Simulation summary

According to PBEsol + Boltzmann transport with a constant mean free path, tetragonal LaOsGe3 in #107 (at the r2SCAN equilibrium geometry) (remark: the same calculation in r2SCAN missed its lab check) has an ordinary weak-field Hall coefficient at 295 K (negative if electron-like) (field along a) of 0.124 ×10⁻¹⁰ m³/C, an ordinary weak-field Hall coefficient at 295 K (negative if electron-like) (field along c) of 1.66 ×10⁻¹⁰ m³/C and an ordinary weak-field Hall coefficient at 295 K (negative if electron-like) (averaged over directions) of 0.635 ×10⁻¹⁰ m³/C.
According to r²SCAN + Boltzmann transport with a constant relaxation time, D022 Al3Ti in I4/mmm (r2SCAN structure) (remark: this method missed its lab check on Hall coefficients for a constant mean free path; a component's sign depends on the scattering that is assumed) has an ordinary weak-field Hall coefficient at 295 K (negative if electron-like) (field along a) of -0.247 ×10⁻¹⁰ m³/C, an ordinary weak-field Hall coefficient at 295 K (negative if electron-like) (field along c) of 1.40 ×10⁻¹⁰ m³/C and an ordinary weak-field Hall coefficient at 295 K (negative if electron-like) (averaged over directions) of 0.300 ×10⁻¹⁰ m³/C.
At the r²SCAN + Boltzmann transport with a constant mean free path level, rock-salt TaC in Fm-3m (r2SCAN structure) (remark: this method missed its lab check) shows an ordinary weak-field Hall coefficient at 295 K (negative if electron-like) of -0.961 ×10⁻¹⁰ m³/C.
At the LAK + Boltzmann transport with a constant mean free path level, rhombohedral Nb2Be17 in #166 (at the r2SCAN equilibrium geometry) (remark: the same calculation in r2SCAN missed its lab check) shows an ordinary weak-field Hall coefficient at 295 K (negative if electron-like) (field along a) of 4.11 ×10⁻¹⁰ m³/C, an ordinary weak-field Hall coefficient at 295 K (negative if electron-like) (field along c) of 0.765 ×10⁻¹⁰ m³/C and an ordinary weak-field Hall coefficient at 295 K (negative if electron-like) (averaged over directions) of 3.00 ×10⁻¹⁰ m³/C.
According to r²SCAN + Boltzmann transport with a constant relaxation time, Li2Ca2Ta3O10 in I4/mmm (r2SCAN structure) (remark: this method missed its lab check on Hall coefficients for a constant mean free path; so anisotropic that a polycrystal's value can lie far from the mean; numerically unsure, as it hardly conducts in one direction) has an ordinary weak-field Hall coefficient at 295 K (negative if electron-like) (field along a) of -1.82 ×10⁻¹⁰ m³/C, an ordinary weak-field Hall coefficient at 295 K (negative if electron-like) (field along c) of -14.0 ×10⁻¹⁰ m³/C and an ordinary weak-field Hall coefficient at 295 K (negative if electron-like) (averaged over directions) of -5.88 ×10⁻¹⁰ m³/C.
According to PBEsol + Boltzmann transport with a constant mean free path, LaPd5 in P6/mmm (r2SCAN structure) (remark: the same calculation in r2SCAN missed its lab check) has an ordinary weak-field Hall coefficient at 295 K (negative if electron-like) (field along a) of 1.55 ×10⁻¹⁰ m³/C, an ordinary weak-field Hall coefficient at 295 K (negative if electron-like) (field along c) of 2.46 ×10⁻¹⁰ m³/C and an ordinary weak-field Hall coefficient at 295 K (negative if electron-like) (averaged over directions) of 1.85 ×10⁻¹⁰ m³/C.
According to LAK + Boltzmann transport with a constant mean free path, monoclinic IrBi2 in #14 (r2SCAN cell and atomic positions, with c > a > b) (remark: the same calculation in r2SCAN missed its lab check; without dispersion, so weakly bound layers or chains may lie too far apart; its Fermi surface is small, so slight doping could change this greatly; so anisotropic that a polycrystal's value can lie far from the mean) has an ordinary weak-field Hall coefficient at 295 K (negative if electron-like) (averaged over directions) of 44.6 ×10⁻¹⁰ m³/C.
According to r²SCAN + Boltzmann transport with a constant mean free path, pyrite-type gold diantimonide (at the r2SCAN equilibrium geometry) (remark: this method missed its lab check; the bands' parts of the mean Hall coefficient nearly cancel, so unequal scattering could change even its sign) has an ordinary weak-field Hall coefficient at 295 K (negative if electron-like) of -1.06 ×10⁻¹⁰ m³/C.
At the r²SCAN + spin-orbit coupling + Boltzmann transport with a constant relaxation time level, antiperovskite La3AlN in #221 (at the r2SCAN equilibrium geometry) (remark: the same calculation in r2SCAN missed its lab check on Hall coefficients for a constant mean free path; without dispersion, so weakly bound layers or chains may lie too far apart) shows an ordinary weak-field Hall coefficient at 295 K (negative if electron-like) of -3.25 ×10⁻¹⁰ m³/C.
According to r²SCAN + Boltzmann transport with a constant mean free path, cubic TiFe in #221 (at the r2SCAN equilibrium geometry) (remark: this method missed its lab check; the bands' parts of the mean Hall coefficient nearly cancel, so unequal scattering could change even its sign) has an ordinary weak-field Hall coefficient at 295 K (negative if electron-like) of 3.31 ×10⁻¹⁰ m³/C.
At the LAK + Boltzmann transport with a constant relaxation time level, PbPt2O4 in P-1 (r2SCAN structure, axes a < b < c) (remark: the same calculation in r2SCAN missed its lab check on Hall coefficients for a constant mean free path; so anisotropic that a polycrystal's value can lie far from the mean) shows an ordinary weak-field Hall coefficient at 295 K (negative if electron-like) (averaged over directions) of 1.28 ×10⁻¹⁰ m³/C.
At the r²SCAN + spin-orbit coupling + Boltzmann transport with a constant relaxation time level, hexagonal yttrium disilicide (at the r2SCAN equilibrium geometry) (remark: the same calculation in r2SCAN missed its lab check on Hall coefficients for a constant mean free path; the lattice has imaginary phonons at 295 K in one or more functionals; the mean Hall coefficient's sign depends on the scattering that is assumed) shows an ordinary weak-field Hall coefficient at 295 K (negative if electron-like) (field along a) of -0.774 ×10⁻¹⁰ m³/C, an ordinary weak-field Hall coefficient at 295 K (negative if electron-like) (field along c) of 0.452 ×10⁻¹⁰ m³/C and an ordinary weak-field Hall coefficient at 295 K (negative if electron-like) (averaged over directions) of -0.365 ×10⁻¹⁰ m³/C.